Task: estimate the PBEsol result for a neutral Sr monovacancy in Sr₂Zn₄GaSn₃ in P4̄m2 (calculated in a cell of 30 atoms).
Answer: average outward relaxation of the first-neighbor shell around the defect -0.024 Å and largest host-atom relaxation distance 0.082 Å

Q: What does r²SCAN give for the (112̄0) facet of ordered Cs₀.₅Na₀.₅CdSb in P3̄m1 (7.3 Å thick film)?
A: The calculated band-gap energy is 0.33 eV.

Q: What does PBEsol give for YMoO₃ in Pnma (remark: not the ground state)?
A: The electronic density of states near the Fermi level (within about 0.4 eV) is 0.499 states/eV per atom, the spin polarization around the Fermi energy is 26.26 % and the maximum local spin moment is 0.454 μ_B.

Task: estimate the HISS result for NaLi₂CrO₄ in I4̄2m.
Answer: magnetization M 0.12 μB/atom

Q: What does HSE06 give for a (101̄1)-oriented film of LaCu₂P₂ (film thickness ~12 Å, plane indexed on the ordered lattice, Hf replacing the outermost La atoms)?
A: The work function Φ is 5.19 eV.

Q: What does PBEsol give for a neutral Rh monovacancy (site 4 of 4) in Ru₂Rh₉Pt in P4/mmm (calculated in a cell of 48 atoms)?
A: The electronic density of states near the Fermi level (within about 0.4 eV) is 1.227 states/eV per atom.

Q: What does r²SCAN give for the (100) facet of ScRuCoP₂ in I4̄m2 (3.8 Å thick film)?
A: The mean NN distance is 2.269 Å, the distance between the top and bottom atomic planes of the slab is 2.974 Å and the min. internuclear distance is 2.134 Å.

Task: estimate the r2SCAN+rVV10 result for Ni substituting for Be in wurtzite BeO in P63mc (1 in 36).
Answer: M_tot per cell 2 μ_B and maximum local spin moment 1.553 μ_B

Task: estimate the r²SCAN result for MgZn5S3Te3 in P3m1.
Answer: unit-cell parameter a 4.110 Å and c 20.05 Å

Task: estimate the PBEsol result for a Zn-for-Ag substitution in LaAg₂Al₂ in I4/mmm (1/10 substitution).
Answer: electronic density of states near the Fermi level (within about 0.4 eV) 0.605 states/eV per atom

Task: estimate the PBEsol result for the (010) facet of Sr₂Ni₂Sn₂N in C2/m (8.3 Å thick film).
Answer: work function Φ 3.71 eV

Task: estimate the PET-OMat-S (machine-learned potential) result for Zr₂GaSe₃S in C2/m.
Answer: G_VRH 19.92 GPa, E_VRH 49.53 GPa, ω_max(Γ) of the simulation cell 287.6 1/cm, ΔE_mix vs. P2/m Zr₂GaSe₄ and P2/m Zr₂GaS₄ 4.457 meV atom⁻¹, Poisson's ratio νH in the Hill approximation 0.243 and polycrystalline P-wave velocity 3.522 km/s

Task: estimate the PBEsol result for VO₂ in Cmcm.
Answer: heat of formation -2.37 eV per atom
In the lab, VO2 (monoclinic, P21/c) shows a formation enthalpy of -713.8 kJ/mol (298 K).

Q: What does AM05 give for a neutral P monovacancy (next to 4 In) in ordered In₀.₈Ga₀.₂P₀.₄Sb₀.₆ in P1 (calculated in a cell of 30 atoms)?
A: The calculated HOMO-LUMO gap is 0.000 eV.

Task: estimate the PET-OMat-S (machine-learned potential) result for Fe₂Pd₃Au in P4/mmm.
Answer: G_VRH 52.63 GPa, E_VRH 141.3 GPa, elastic constant C11 236.1 GPa, elastic constant C12 78.89 GPa, elastic constant C13 129.2 GPa and elastic constant C33 198.9 GPa

Q: What does r²SCAN give for the (11-20) surface of IrF3 in R-3c (4.9 Å film)?
A: The electron affinity (EA) is 6.10 eV.

Q: What does HSE06 give for the (112̄0) facet of ordered Nb₂BSn₀.₅Ge₀.₅ in P6̄m2 (4.9 Å thick film)?
A: The work function Φ is 3.90 eV.

Q: What does HSE06 give for the (100) facet of ordered MnP₀.₅As₀.₅ in Pmn2₁ (9.7 Å thick film)?
A: The calculated band-gap energy is 0.00 eV.

Q: What does r²SCAN give for a B-for-Si substitution in NaInSi₂O₆ clinopyroxene (1/8 substitution)?
A: The M_tot per cell is 1 μ_B and the maximum local spin moment is 0.600 μ_B.

Q: What does PET-OMat-S (machine-learned potential) give for BaMg₂Ga₆ in Immm?
A: The lowest zone-center optical phonon frequency (negative if imaginary) is 43.81 1/cm.

Q: What does SG4 give for HfTaSi in Fmmm?
A: The electronic density of states near the Fermi level (within about 0.4 eV) is 0.466 states/eV per atom.

Q: What does LDA give for hexagonal VB₂?
A: The electronic density of states near the Fermi level (within about 0.4 eV) is 0.389 states/eV per atom.

Q: What does HISS+SOC give for NbWAlC in P3̄m1?
A: The electronic density of states near the Fermi level (within about 0.4 eV) is 0.325 states/eV per atom.

Task: estimate the HSE06 result for the (11-20) surface of LuTlS2 in R-3m (3.9 Å film).
Answer: calculated direct band gap 3.334 eV